Within DFT (PBEsol), chalcopyrite magnesium silicon arsenide (remark: without LO-TO splitting) is found to have a highest zone-center phonon of 389 cm⁻¹. Within HSE06 hybrid DFT, Al2ZnGeN4 in I-42m, no. 121 (remark: without LO-TO splitting) is found to have a highest zone-center phonon of 761 cm⁻¹. AlLaCO in P63mc, no. 186 was studied in DFT (PBEsol) (remark: without LO-TO splitting), where its highest zone-center phonon equals 737 cm⁻¹. SnGe5Se5Te in P3m1, no. 156 was studied in PET-OMAD-S (machine-learned potential) (remark: without LO-TO splitting), where its highest zone-center phonon equals 192 cm⁻¹. NiRh3La2 in R-3m, no. 166 was studied in HSE06 hybrid DFT (remark: without LO-TO splitting), where its highest zone-center phonon equals 250 cm⁻¹. ZnRuNbHf in I4/mmm, no. 139 (+1.12% shear strain between [001] and [110]) was studied in r2SCAN meta-GGA (remark: without LO-TO splitting), where its highest zone-center phonon equals 218 cm⁻¹. Within HSE06 hybrid DFT, CsGeSbI6 in P312, no. 149 (at 1 GPa) (remark: without LO-TO splitting) is found to have a highest zone-center phonon of 168 cm⁻¹. Al5GaAs5Sb in P3m1, no. 156 was studied in r2SCAN meta-GGA (remark: without LO-TO splitting), where its highest zone-center phonon equals 388 cm⁻¹.